Computed values

Pb2ZrTiO6 in R3m, Ir_Pb, on the 3a site with 9 O neighbours at a mean 2.77 Å by r2SCAN -> distance from the Ir atom to its nearest neighbour, O (charge 0) 1.99 Å, displacement of the Ir atom from the lattice site (charge 0) 1.49 Å, distance from the Ir atom to its nearest neighbour, O (charge -1) 2.08 Å, displacement of the Ir atom from the lattice site (charge -1) 1.60 Å
β-Si3N4(0001) with surface densities of 6.0 nm⁻² for NH2 and 6.0 nm⁻² for NH, band of the symmetric N-H stretch of hydrogen-bonded NH2 bonded to Hf and Si (one mode per cell) at the reacting site after the step N-H* + HfCl4 → N-HfCl3* + HCl, 1.5 nm² cell by r²SCAN+rVV10 (remark: the product may have lower forms) -> mean length of the stretching bonds 1.021 Å, Cartesian force constant between the bond's two atoms (along the bond) 38.2 eV/Å², hydrogen-bond length from H to Cl 2.29 Å
fluorine-passivated Ge(100)-2×1 surface with one fluorine atom on each dimer atom, etch step (*Ge)2(*GeF)GeF + MeOH(g) → (*Ge)2(*GeF)Ge(OCH3) + HF(g) (MeOH replacing F), 1.28 nm² cell by RPBE//r²SCAN+rVV10 (remark: not checked against measurements) -> adsorption energy before reaction (negative if bound) -0.10 eV, reaction energy (from the separated reactants to the separated products) 0.17 eV, reaction energy (from the separated reactants to the adsorbed products, before desorption) 0.05 eV, desorption energy of the gaseous product 0.12 eV
h-BN-like ZnO with 12.5% La and 6.25% compensating vacancies on the cation sublattice, constrained to be planar, stress-free, one quasi-random Zn39La6O48 cell by r²SCAN+rVV10 (remark: not checked against measurements) -> lattice constant a 3.451 Å, lattice constant c 4.633 Å
a-InGaZnO (In:Ga:Zn = 1:3:6), In atom (bonded to 5 O at 2.09 to 2.21 Å), defect-free, quenched sample 8 by LAK on r²SCAN geometries (remark: such values missed their lab check, which had only other elements; a learned potential made the glass; the sign means little, as η is near 1) -> quadrupole coupling C_Q of ¹¹⁵In -192 MHz
diamond (C), O_C, net spin 1 μB at charge +1 and 0 μB at charge 0 by HISS (remark: the spin is unsure; may be a broken-symmetry spin state; the carrier changes its orbital on the way; from an extrapolated curve; such barriers missed their lab check, and real ones can be far lower) -> classical capture barrier from the configuration-coordinate curves (electron capture at charge +1) 1.59 eV
In-Ga-O in the amorphous phase (In:Ga at. ratio 1:5), Ga atom (bonded to 5 O; 3.67 Å from the defect) at interstitial H (charge -1; as a hydroxyl; nearest metals Ga at 2.4 Å, Ga at 2.6 Å, Ga at 2.7 Å, Ga at 2.7 Å and Ga at 2.8 Å) by r2SCAN (remark: such values missed their lab check; a learned potential made the glass; metals trap two of the electrons, and in HSE06 such forms are almost never as stable as charge +1) -> quadrupole coupling C_Q of ⁷¹Ga 11.2 MHz, field-gradient asymmetry η 0.86
addition of C3H4N2 to [Sn(C3H4N2)(H2O)3]²⁺ to form [Sn(C3H4N2)2(H2O)3]²⁺ in aqueous solution, ligand, in any protonation state: pyrazole by ωB97M-V/C-PCM//B3LYP-D4 with no outer waters (remark: the same calculation in ωB97M-V/SMD missed its lab check) -> log10 of the binding constant at 25 °C 3.5
cassiterite (SnO2), Ca_Sn, charge 0, spin 1, about C2v symmetry, nucleus: Sn with 6 O at 2.06 to 2.07 Å, 3.63 Å from the atom with the most spin, mean of 2 alike by DD-PBE0 on HSE06 geometries -> net spin on the atom (in its Voronoi cell) 0.000 electrons
N substituting for O near the a-Al2O3/a-InGaZn4O7 interface, 1.0 Å into the amorphous InGaZn4O7 from interface 1, at a site bonded to 1 Al + 2 Ga + 1 Zn by HSE06 (remark: one site in one model) -> net spin moment (charge state -1) 0.00 μB, length of the N atom's shortest bond, to Ga (charge state -1) 1.899 Å, intrinsic atomic orbital (IAO) charge of the N atom (charge state -1) -1.09 e
6-coordinate surface site on α-AlF3(01-12), reaction Al* + 3 F* + 3 Hacac(g) → Al vacancy + Al(acac)3(g) + 3 HF(g) at a top Al atom (originally bonded to 6 F), 1.92 nm² cell by HSE06-D3(BJ)//r²SCAN+rVV10 (remark: r2SCAN+rVV10 missed its lab check on which materials etch) -> overall reaction energy per atom removed 4.13 eV
ZnO, Mn_Zn, neutral, 5 unpaired electrons, 1e20 defects/cm³ by HSE06 (partly with r²SCAN force constants) + T-matrix and Boltzmann transport (remark: the same calculation in r2SCAN missed its lab check; leaves out scattering by the defect's spin or reorientation) -> mean phonon-defect scattering rate (1.5 THz) 0.22 ns⁻¹, mean phonon-defect scattering rate (2 THz) 0.65 ns⁻¹, mean phonon-defect scattering rate (3 THz) 6.3 ns⁻¹, mean phonon-defect scattering rate (4 THz) 3.3 ns⁻¹
the reaction H2O* + F* → HF* + OH* on Mo(321) precovered with 10.8 F per nm², 1.11 nm² cell by RPBE//rev-vdW-DF2 (remark: it binds differently on the clean surface) -> energy of the transition state less that on the clean surface, both relative to the gas 1.68 eV
polar orthorhombic (Pca21) HfO2 with N on 3.12% of the anion sites and compensating vacancies on 1.56% of the O sites, (001) film at 0% biaxial strain, Hf32O61N2 cell by r²SCAN+rVV10 -> density 10.493 g/cm³, effective polar phonon frequency 314 cm-1
the aqueous cleavage of the Si-Si bond of SiH3-SiH3 (a cluster model of silicon) by HF, 6 further explicit waters, etchant at 1 mol/L, associative path by ωB97M-V/SMD//B3LYP-D4 (remark: this method missed its lab check) -> electronic energy of the reactant complex relative to the separated reactants -19.8 kJ/mol, electronic energy of the first transition state relative to the separated reactants (Si-F forms) 21.1 kJ/mol, electronic energy of the intermediate relative to the separated reactants (adduct) 9.4 kJ/mol, electronic energy of the second transition state relative to the separated reactants (Si-Si breaks and 2 H transfers) 55.0 kJ/mol, electronic energy of the product complex relative to the separated reactants -108.8 kJ/mol
initially bare TiN(100), with N replaced by 2 O at 8.4 per nm², recoil ejection of TiO from the surface, kick along the outward normal to the group TiO as a whole with ligands that it shared with its neighbours, which has 3 Ti-O and 1 O-Ti bonds to the surface and whose Ti lies 0.61 Å below the highest atom, 0.71 nm² cell at 0 K by PBEsol on r²SCAN geometries (remark: not checked against measurements) -> frozen-atom removal energy (to take neutral TiO far away with every atom frozen) 13.45 eV